Calculated properties

1T-TiSSe [P3m1], sheet, 1 layer / LDA / near-Fermi-level density of states (DOS, window half-width ≈ 0.2 eV) 0.283 states/eV per atom
AlSb, (100) surface slab, about 14 Å thick / GGA-PBE (remark: doubtful) / near-Fermi-level density of states (DOS, window half-width ≈ 0.2 eV) 0.406 states/eV per atom
SrZrAl2Ge2 [Imm2], (010) slab, 8.5 Å film / GGA-PBE / near-Fermi-level density of states (DOS, window half-width ≈ 0.2 eV) 0.470 states/eV per atom
3R-NbSe2, 2D sheet, 2 layers / PBE+D3(BJ) / near-Fermi-level density of states (DOS, window half-width ≈ 0.2 eV) 0.870 states/eV per atom
VSe2 [P-3m1], 2D sheet, 1 layer / r2SCAN+rVV10 / near-Fermi-level density of states (DOS, window half-width ≈ 0.2 eV) 0.816 states/eV per atom
Ta2TiC3 [Immm], (001) slab, 14.1 Å film / GGA-PBE / near-Fermi-level density of states (DOS, window half-width ≈ 0.2 eV) 0.311 states/eV per atom
TiMo [Cmmm], (010) slab, 21.0 Å film / GGA-PBE / near-Fermi-level density of states (DOS, window half-width ≈ 0.2 eV) 1.224 states/eV per atom
NiZnAl2 [P2_1/m], (100) slab, 6.2 Å film / GGA-PBE / near-Fermi-level density of states (DOS, window half-width ≈ 0.2 eV) 0.457 states/eV per atom
rhombohedral Bi / GGA-PBE (remark: doubtful) / near-Fermi-level density of states (DOS, window half-width ≈ 0.2 eV) 0.077 states/eV per atom
CuTiSn [P6_3mc], (10-10) slab, 3.8 Å film / GGA-PBE / near-Fermi-level density of states (DOS, window half-width ≈ 0.2 eV) 1.635 states/eV per atom
NaYAgIn [P4mm] / GGA-PBE / near-Fermi-level density of states (DOS, window half-width ≈ 0.2 eV) 0.648 states/eV per atom
TiS2 [P-3m1], 2D sheet, 2 layers / GGA-PBE (remark: doubtful) / near-Fermi-level density of states (DOS, window half-width ≈ 0.2 eV) 0.138 states/eV per atom
AuGe2, (311) film, about 8 Å thick, with Sn for the outermost Ge / vdW-DF-cx / near-Fermi-level density of states (DOS, window half-width ≈ 0.2 eV) 0.369 states/eV per atom
InAlNSb [R3m] / PBE+D3(BJ) / near-Fermi-level density of states (DOS, window half-width ≈ 0.2 eV) 0.242 states/eV per atom
Hf2Al3 [Fdd2], (100) slab, 4.7 Å film / r²SCAN / near-Fermi-level density of states (DOS, window half-width ≈ 0.2 eV) 0.750 states/eV per atom
tetragonal SnP, (100) slab, 11.5 Å film / GGA-PBE / near-Fermi-level density of states (DOS, window half-width ≈ 0.2 eV) 0.318 states/eV per atom
Zr2OsCu [P4/mmm], (110) surface, 4.6 Å film / GGA-PBE / near-Fermi-level density of states (DOS, window half-width ≈ 0.2 eV) 0.923 states/eV per atom
IrPtO4 [P-42_1m], (100) slab, 9.1 Å film / GGA-PBEsol / near-Fermi-level density of states (DOS, window half-width ≈ 0.2 eV) 0.589 states/eV per atom
HfC [P6_3/mmc] / GGA-PBE / near-Fermi-level density of states (DOS, window half-width ≈ 0.2 eV) 0.087 states/eV per atom
ordered Hg0.5Mg0.5S, (110) surface slab, about 11 Å thick ({100} on the underlying cubic axes), with Pb for the outermost Hg / GGA-PBE / near-Fermi-level density of states (DOS, window half-width ≈ 0.2 eV) 0.084 states/eV per atom
Ta2ZrN3 [P-62m] / r²SCAN / near-Fermi-level density of states (DOS, window half-width ≈ 0.2 eV) 0.232 states/eV per atom
CoNiCu [I4mm], (110) surface, 3.5 Å film / GGA-PBE / near-Fermi-level density of states (DOS, window half-width ≈ 0.2 eV) 1.126 states/eV per atom / spin polarization near the Fermi level -67.33 % / largest local magnetic moment (spin contribution) 1.864 μB
blue gold (AuIn2) / GGA-PBEsol / near-Fermi-level density of states (DOS, window half-width ≈ 0.2 eV) 0.345 states/eV per atom / Fermi-surface average of vF 11.48 10⁵ m/s
AgNiAl [I4mm], (110) slab, 4.2 Å film / optB88-vdW / near-Fermi-level density of states (DOS, window half-width ≈ 0.2 eV) 0.548 states/eV per atom